Q: What does DFT-r2SCAN give for theta-aluminum(III) oxide (C2/m) (remark: doubtful: it includes the strain energy of another functional's geometry)?
A: The E_form is -3.4 eV/atom.
When Al2O3 (corundum, R-3c) is measured, the formation enthalpy is -1675 kJ/mol, or -3.472 eV/atom.

Q: What does PET-OMat-S+D3(BJ) (machine-learned potential) give for TaCu3SeS3 (R3m)?
A: The mean atomic volume is 20 Å³ per atom.

Task: estimate the PBEsol+SOC result for RhRu9 (P-6m2).
Answer: DOS near EF (about ±0.4 eV) 0.873 states/eV per atom

Task: estimate the DFT-PBE result for ordered Sn0.5Ge0.5S0.5Te0.5(010) (Cm) (film thickness 8.4 Å).
Answer: average nearest-neighbor distance ⟨dNN⟩ 2.620 angstrom, film thickness (nucleus to nucleus) 6.581 angstrom and minimum nearest-neighbour distance 2.421 angstrom

Q: What does DFT-r2SCAN give for HgYCsS3 (Cmcm) (remark: doubtful)?
A: The hole effective mass (harmonic mean over directions) is 0.722 mₑ.

Q: What does DFT (LDA) give for the Te_Br defect in B2 potassium bromide (1/16 substitution) (remark: doubtful: it includes the strain energy of another functional's geometry)?
A: The energy of substitution is 3.7 eV.

Q: What does DFT-HSE06 give for NbBiCa2O6 (Amm2)?
A: The calculated widest DOS gap near the Fermi level EF is 4.243 eV and the calculated highest occupied to lowest unoccupied eigenvalue gap is 4.243 eV.

Task: estimate the DFT (LDA) result for ordered Al0.75In0.25P (P-43m) (remark: doubtful: it includes the strain energy of another functional's geometry).
Answer: InP–AlP mixing energy (F-43m endmembers as reference) 7.738 meV/atom

Task: estimate the DFT-PBEsol result for PdSeS (P21/c).
Answer: E_form -0.3 eV/atom

Q: What does DFT-PBE give for ordered Ga0.5Al0.5N(11-20) (P3m1) (film thickness 7.9 Å)?
A: The γ_surf is 1.9 J m⁻².

Task: estimate the DFT-r2SCAN result for ordered Sn0.25Si0.75(100) (P2/m) (H-terminated 22.8 Å slab).
Answer: E_surf with the bulk solid and H2 molecules as reference states 0.244 J m⁻²

Q: What does DFT-PBEsol give for the (100) surface of LiCuO2 (C2/m) (7.5 Å film) (remark: doubtful)?
A: The calculated minimum direct band gap is 0.642 eV.

Q: What does DFT-PBEsol give for PdCoAs(010) (Pnma) (film thickness 5.5 Å) (remark: doubtful: it includes the strain energy of another functional's geometry)?
A: The γ_surf is 1.6 J m⁻².

Q: What does DFT-r2SCAN give for the Sn_Si defect (site 1 of 2) in ordered Ge0.25Si0.75O2 (C2) (1/6 substitution)?
A: The lattice parameter a is 7.164 angstrom, the unit-cell parameter b is 7.129 angstrom, the c is 7.056 angstrom, the avg. dopant–NN distance (4 neighbors) is 1.924 angstrom and the lattice volume change on a per-atom basis is 4.541 %.

Task: estimate the DFT-PBEsol result for TaZrC2(110) (P4/mmm) (film thickness 6.8 Å).
Answer: γ_surf 1.7 J m⁻²

Task: estimate the MACE-MPA-0 (machine-learned potential) result for Ta2HfO6 (P-3m1) (remark: doubtful: it relaxed to a cell whose proportions differ from the given one's by over 8%).
Answer: E_form -2.9 eV/atom